Computed values

Task: estimate the r2SCAN+U+rVV10 result for CoHfBr6 (P-31c).
Answer: in-plane (ab) hole effective mass 2.8 mₑ and hole effective mass along [001] 20 mₑ

Q: What does DFT (r2SCAN) give for Ba$_{6}$Si$_{2}$O (P2$_{1}$/c)?
A: The hole effective mass m$_{h}$* at 23° to the [101] axis is 1.1 mₑ, the m$_{h}$* (∥ b) is 3.0 mₑ and the hole effective mass m$_{h}$* at 13° to the [10$\bar{1}$] axis is 3.0 mₑ.

Q: What does r2SCAN+rVV10 give for Fr2NbBr4Cl2 (I4/mmm)?
A: The in-plane (ab) hole effective mass is 14 mₑ and the hole effective mass along [001] is 13 mₑ.

Q: What does r2SCAN+rVV10 give for AgGaSnTe$_{4}$ (I$\bar{4}$)?
A: The in-plane (ab) hole effective mass is 0.42 mₑ and the hole effective mass along [001] is 0.53 mₑ.

Task: estimate the r2SCAN+U result for CeAc$_{2}$CoO$_{6}$ (P2$_{1}$/c).
Answer: m$_{h}$* (∥ b) 1.2 mₑ, m*$_{h}$,a 2.1 mₑ and hole effective mass perpendicular to the ab plane 4.2 mₑ

Task: estimate the DFT (r2SCAN) result for Ba$_{8}$Bi$_{4}$Zr$_{3}$O$_{24}$ (I4/mmm).
Answer: in-plane (ab) hole effective mass 2.1 mₑ and hole effective mass along [001] 5.8 mₑ

Task: estimate the r2SCAN+rVV10 result for Ba4Au2AsP (P2/m).
Answer: m$_{h}$* (∥ b) 3.4 mₑ, hole mass 18° off the ab-plane normal 4.6 mₑ and m$_{h}$ at 18° to [100] 7.2 mₑ

Task: estimate the r2SCAN+rVV10 result for KAcSiS$_{4}$ (P2$_{1}$/m).
Answer: m$_{h}$* (∥ b) 0.30 mₑ

Q: What does r2SCAN+U give for YbCrTeO6 (P-31c)?
A: The in-plane (ab) hole effective mass is 4.2 mₑ and the hole effective mass along [001] is 26 mₑ.

Task: estimate the DFT (r2SCAN) result for Na$_{3}$Cr$_{3}$GeSe$_{8}$ (R$\bar{3}$m).
Answer: in-plane (ab) hole effective mass 0.67 mₑ and hole effective mass along [001] 14 mₑ

Task: estimate the DFT (r2SCAN) result for Ga$_{2}$Al$_{2}$Sb$_{2}$O$_{9}$ (Pbam).
Answer: m*$_{h}$,a 1.9 mₑ, m$_{h}$* (∥ b) 4.9 mₑ and hole effective mass along [001] 5.2 mₑ

Q: What does DFT (r2SCAN) give for Ba$_{2}$P$_{6}$O$_{17}$ (P2$_{1}$/c)?
A: The hole effective mass along [001] is 12 mₑ.

Q: What does r2SCAN+U+rVV10 give for Na$_{2}$GaTiCl$_{6}$ (P1)?
A: The effective hole mass along a direction tilted 23° from the normal to the b–c plane is 1.4 mₑ, the hole effective mass m$_{h}$* at 5° to the [1$\bar{1}$$\bar{1}$] axis is 2.2 mₑ and the hole effective mass m$_{h}$* at 17° to the [01$\bar{1}$] axis is 5.6 mₑ.

Task: estimate the r2SCAN+rVV10 result for C13H9CdNO4 (C2/c).
Answer: m$_{h}$ at 7° to [001] 9.9 mₑ, m$_{h}$* (∥ b) 18 mₑ and effective hole mass along a direction tilted 7° from the normal to the b–c plane 26 mₑ

Q: What does r2SCAN+rVV10 give for KNaAs$_{3}$ (Fmmm)?
A: The m*$_{h}$,a is 0.43 mₑ, the m$_{h}$* (∥ b) is 0.44 mₑ and the hole effective mass along [001] is 1.0 mₑ.

Q: What does r2SCAN+rVV10 give for C$_{15}$H$_{9}$BrMnN$_{3}$O$_{3}$ (P$\bar{1}$)?
A: The hole effective mass m$_{h}$* at 5° to the [110] axis is 4.4 mₑ, the m$_{h}$ at 24° to [100] is 16 mₑ and the hole mass 9° off the ab-plane normal is 27 mₑ.

Task: estimate the DFT (r2SCAN) result for LiHgNpO$_{5}$ (C2/c).
Answer: m$_{h}$* (∥ b) 1.7 mₑ, hole effective mass m$_{h}$* at 19° to the [101] axis 4.3 mₑ and hole effective mass m$_{h}$* at 8° to the [10$\bar{1}$] axis 7.1 mₑ

Task: estimate the DFT (r2SCAN) result for Pr2MoO6 (I41/acd).
Answer: in-plane (ab) hole effective mass 1.7 mₑ

Task: estimate the DFT (r2SCAN) result for Sr5ZrTi4O15 (Cmmm).
Answer: hole effective mass along [001] 1.6 mₑ, m*$_{h}$,a 2.6 mₑ and m$_{h}$* (∥ b) 3.5 mₑ

Task: estimate the r2SCAN+rVV10 result for ZnSnSb$_{2}$ (zinc tin antimonide) (I$\bar{4}$2d).
Answer: in-plane (ab) hole effective mass 0.26 mₑ and hole effective mass along [001] 0.28 mₑ
In experiments on it, the hole mass is 0.25 m_e (300 K, third valence band (p3)).

Q: What does DFT (r2SCAN) give for BaUSi$_{2}$O$_{8}$ (Cmcm)?
A: The m*$_{h}$,a is 4.0 mₑ, the m$_{h}$* (∥ b) is 11 mₑ and the hole effective mass along [001] is 18 mₑ.

Task: estimate the r2SCAN+rVV10 result for Tl$_{2}$CuPa$_{2}$S$_{6}$ (C2/m).
Answer: m$_{h}$ at 10° to [100] 15 mₑ and m$_{h}$* (∥ b) 29 mₑ

Q: What does r2SCAN+rVV10 give for C$_{14}$H$_{10}$CdO$_{6}$ (P2/c)?
A: The m$_{h}$ at 4° to [001] is 5.5 mₑ, the effective hole mass along a direction tilted 4° from the normal to the b–c plane is 20 mₑ and the m$_{h}$* (∥ b) is 44 mₑ.

Task: estimate the r2SCAN+U+rVV10 result for WTl2Br4Cl2 (No. 12).
Answer: effective hole mass along a direction tilted 5° from the normal to the b–c plane 0.84 mₑ, m$_{h}$ at 5° to [001] 2.3 mₑ and m$_{h}$* (∥ b) 9.8 mₑ